When ThCr2Si2-type SrPd$_2$Sb$_2$ (+1.5% isotropic strain within the (001) plane) is calculated with PET-MAD-S 1.6 (machine-learned potential), the energy difference ΔE with respect to the unstrained lattice is 2.721 meV per atom and the average in-plane stress (tensile positive) is 1.217 GPa.
We ran PET-OMAD-S (machine-learned potential) on tetragonal W$_3$MoO$_{12}$ (I4mm) ([110] axis strained uniaxially by -1.6%) and found that its energy difference ΔE with respect to the unstrained lattice is 2.244 meV per atom and its uniaxial tensile stress (negative in compression) is -3.155 GPa.
When KBa4Sb3O (I4/mcm) (+2% uniaxial strain along [001]) is calculated with MACE-MPA-0 (machine-learned potential), the energy difference ΔE with respect to the unstrained lattice is 1.801 meV per atom and the uniaxial tensile stress (negative in compression) is 0.795 GPa.
We ran DFT (r2SCAN) on orthorhombic HgGa$_2$S$_4$ (mercury gallium sulfide) (Ama2) (ε$_{biax}$ = +2.4% in the (001) plane, all other strains zero) (remark: doubtful) and found that its energy difference ΔE with respect to the unstrained lattice is 6.442 meV per atom.
We ran DFT (r2SCAN) on orthorhombic RuNiGe$_2$ (Pmn2$_1$) (-3% isotropic strain within the (010) plane) and found that its energy difference ΔE with respect to the unstrained lattice is 19.79 meV per atom and its average in-plane stress (tensile positive) is -7.064 GPa.
When FeCoPt (C2/m) (+3% biaxial strain in the (100) plane) is calculated with MACE-MPA-0 (machine-learned potential), the energy difference ΔE with respect to the unstrained lattice is 23.48 meV per atom and the average in-plane stress (tensile positive) is 9.138 GPa.
We ran MACE-MPA-0 (machine-learned potential) on GaAlB2N4 (P3m1) (-0.75% biaxial strain in the (0001) plane) and found that its energy difference ΔE with respect to the unstrained lattice is 1.607 meV per atom and its average in-plane stress (tensile positive) is -4.139 GPa.
We ran MACE-MPA-0 (machine-learned potential) on tetragonal calcium wolframate (-3% isotropic strain within the (001) plane) and found that its energy difference ΔE with respect to the unstrained lattice is 13.45 meV per atom and its average in-plane stress (tensile positive) is -5.649 GPa.
When trigonal Al$_4$Se$_3$S (P3m1) (-0.5% isotropic strain within the (0001) plane) is calculated with PBEsol+D3, the energy difference ΔE with respect to the unstrained lattice is 0.439 meV per atom and the average in-plane stress (tensile positive) is -0.610 GPa.
When rhombohedral ScBiAl$_2$O$_6$ (R3) ([1-100] axis strained uniaxially by -1.6%) is calculated with DFT (PBE), the energy difference ΔE with respect to the unstrained lattice is 2.345 meV per atom and the uniaxial tensile stress (negative in compression) is -4.207 GPa.
We ran DFT (PBEsol) on hexagonal tungsten mononitride (P-6m2) ([1-100] axis strained uniaxially by +2.4%) (remark: doubtful) and found that its energy difference ΔE with respect to the unstrained lattice is 9.684 meV per atom.
We ran DFT (PBE) on Sc6InN7 (R-3m) (+1.5% uniaxial strain along [11-20]) and found that its energy difference ΔE with respect to the unstrained lattice is 2.718 meV per atom and its uniaxial tensile stress (negative in compression) is 5.076 GPa.
We ran PET-MAD-S 1.6 (machine-learned potential) on tetragonal Ga$_4$PBi$_2$Sb (I-42m) (uniaxially strained by +4.5% along [001], zero transverse strain) and found that its energy difference ΔE with respect to the unstrained lattice is 12.82 meV per atom and its uniaxial tensile stress (negative in compression) is 3.180 GPa.
We ran SevenNet-l3i5 (machine-learned potential) on Cd4Te3Se (P-43m) (-1% biaxial strain in the (111) plane) and found that its energy difference ΔE with respect to the unstrained lattice is 1.409 meV per atom and its average in-plane stress (tensile positive) is -0.654 GPa.
When NiSi2 (Fm-3m) (-3% uniaxial strain along [110]) is calculated with GFN1-xTB (tight binding), the energy difference ΔE with respect to the unstrained lattice is -3.706 meV per atom and the uniaxial tensile stress (negative in compression) is 2.545 GPa.
We ran SevenNet-l3i5 (machine-learned potential) on rhombohedral GeSi$_4$ (R3m) (uniaxially strained by +3% along [11-20], zero transverse strain) and found that its energy difference ΔE with respect to the unstrained lattice is 8.584 meV per atom and its uniaxial tensile stress (negative in compression) is 4.253 GPa.